non-crystalline 55Nb2O5–45Ga2O3 (mol%) was studied in r2SCAN+rVV10 (remark: a learned potential made the glass; this method failed its lab check; its conductivities tend to be low), where its vibrational thermal conductivity at 600 K in the Allen–Feldman model equals 0.808 W/(m·K).
Within HSE06, H in an interstitial position in non-crystalline Nb28.57O71.43 (mean across sites, Fermi energy at the valence band edge, with molecular H2 as the reference state) (remark: this method failed its lab check; a learned potential made the glass) is found to have a ΔEf (charge state +1) of -3.95 eV.
non-crystalline 60ZrO2–40WO3 (mol%) was studied in r2SCAN+rVV10 (remark: a learned potential made the glass; this method failed its lab check; its conductivities tend to be low), where its Allen–Feldman (AF) thermal conductivity at T = 300 K equals 0.728 W/(m·K) and its α(300 K) equals 0.329 mm²/s.
Within r2SCAN+rVV10, non-crystalline Hf0.46Zr0.36Al0.18O1.56N0.233 (remark: a learned potential made the glass) is found to have a phonon heat capacity Cv(100 K) in the harmonic approximation of 0.136 J/g·K, a phonon heat capacity Cv(150 K) in the harmonic approximation of 0.210 J/g·K, a phonon heat capacity Cv(200 K) in the harmonic approximation of 0.270 J/g·K, a phonon heat capacity Cv(250 K) in the harmonic approximation of 0.315 J/g·K, a phonon heat capacity Cv(300 K) in the harmonic approximation of 0.348 J/g·K and a phonon heat capacity Cv(400 K) in the harmonic approximation of 0.391 J/g·K.